Computed values

According to r²SCAN on HSE06 geometries, O on C's site next to a vacancy of Si in 4H-SiC (P63mc) (4H polytype, charge +1, spin 3/2, on the hexagonal site of C and the quasi-cubic site of Si, about Cs symmetry, nucleus: C with 3 Si at 1.84 to 1.85 Å, with the most spin, mean of 3 alike) (remark: a state with opposed spins is lower; not HSE06's ground state; in a test radical the isotropic part was over 25% off the all-electron value) has an A_iso(¹³C) of 51.4 MHz and a ¹³C anisotropic hyperfine parameter b (A∥ = a + 2b) of 21.6 MHz. According to r²SCAN on HSE06 geometries, a carbon self-interstitial in carbon (C) (#227) (charge +1, spin 1/2, about D2 symmetry, nucleus: C with 4 C at 1.41 to 1.58 Å, 1.41 Å from the atom with the most spin, mean of 4 alike) (remark: in a test radical the isotropic part was over 25% off the all-electron value) has an A_iso(¹³C) of 19.9 MHz and a ¹³C anisotropic hyperfine parameter b (A∥ = a + 2b) of 3.96 MHz.